Q: What does HSE06 give for Zr4SnC2Sb in P-6m2 (at 9 GPa)?
A: The computed band gap is 0.00 eV.

Q: What does HSE06 give for Mn3S2Te in P63mc?
A: The net moment is 2.50 μB per atom.

Task: estimate the HSE06 result for FeSCl in C2/m (remark: doubtful: a missing or small moment may come from starting with too little spin, or none).
Answer: largest spin moment on one atom 1.040 μB

Q: What does r2SCAN+D3(BJ) give for Bi8Te3 in R-3m?
A: The lattice constant a is 4.480 Å, the lattice constant c is 66.59 Å, the density is 8.842 g/cm³, the mean distance to the nearest neighbour is 3.083 Å, the shortest distance from Te to its first shell of neighbours is 3.082 Å and the longest distance from Te to its first shell of neighbours is 3.259 Å.